r²SCAN gives a (0 0 1)-oriented Mn3Pd5CuPb surface [P4/mmm, #123] a H2S adsorption energy ΔE_ads in the molecular state from r2SCAN of -0.52 eV. r²SCAN predicts that a (0 1 0)-oriented TaNi4Pb surface [Cmcm, #63] has a H2S adsorption energy ΔE_ads in the molecular state from r2SCAN of -0.12 eV. r²SCAN gives the (0001) surface of CoNi3 [P63/mmc] a H2S adsorption energy ΔE_ads in the molecular state from r2SCAN of -0.54 eV. r²SCAN predicts that a (0 0 1)-oriented Ru4Pt3 surface [I4/mmm, #139] has a H2S adsorption energy ΔE_ads in the molecular state from r2SCAN of -0.61 eV. r²SCAN gives a (0 0 1)-oriented Pd30Rh6Te23 surface [P1, #1] a H2S adsorption energy ΔE_ads in the molecular state from r2SCAN of -0.55 eV.